{"formula": "intermetallic AuCuIn2Sn4", "sg": "P3m1", "case": "neutral In-on-Cu antisite, 32-atom cell", "xc": "DFT-PBEsol", "avg. 1NN radial relaxation around the defect (+ outward, − inward) [Å]": 0.256}
{"formula": "Ca2PtGe2 (calcium platinum germanide)", "sg": "C2/m", "case": "neutral Pt-site vacancy, 30-atom cell", "xc": "DFT-r2SCAN", "avg. 1NN radial relaxation around the defect (+ outward, − inward) [Å]": 0.118, "largest displacement of a host atom [Å]": 0.162}
{"formula": "LaY2Lu3O9 (lanthanum yttrium lutetium oxide)", "sg": "Cm", "case": "neutral Lu-on-Y antisite (site 1 of 2), 30-atom cell", "xc": "DFT-r2SCAN", "avg. 1NN radial relaxation around the defect (+ outward, − inward) [Å]": -0.040, "largest displacement of a host atom [Å]": 0.255}
{"formula": "Zr5TaC2N4", "sg": "P-6m2", "case": "neutral C-site vacancy, 48-atom cell", "xc": "DFT-r2SCAN", "avg. 1NN radial relaxation around the defect (+ outward, − inward) [Å]": 0.066, "largest displacement of a host atom [Å]": 0.094}
{"formula": "Hf10Ga6C (hafnium gallium carbide)", "sg": "P-31m", "case": "neutral Hf-on-Ga antisite, 34-atom cell", "xc": "DFT-r2SCAN", "avg. 1NN radial relaxation around the defect (+ outward, − inward) [Å]": 0.013, "largest displacement of a host atom [Å]": 0.195}
{"formula": "Sc3FeIn3Ge2", "sg": "P31m", "case": "neutral Sc-on-Ge antisite, 27-atom cell", "xc": "DFT-r2SCAN", "avg. 1NN radial relaxation around the defect (+ outward, − inward) [Å]": 0.084, "largest displacement of a host atom [Å]": 0.362}
{"formula": "Ti7CuAl6", "sg": "P2/m", "case": "neutral Ti vacancy (site 2 of 4), 28-atom cell", "xc": "DFT-r2SCAN", "avg. 1NN radial relaxation around the defect (+ outward, − inward) [Å]": -0.018, "largest displacement of a host atom [Å]": 0.088}
{"formula": "Sr2Pt3AuGe4 (strontium platinum gold germanide)", "sg": "P-4m2", "case": "neutral Pt-site vacancy (5-fold site), 30-atom cell", "xc": "DFT-r2SCAN", "avg. 1NN radial relaxation around the defect (+ outward, − inward) [Å]": -0.010, "largest displacement of a host atom [Å]": 0.282}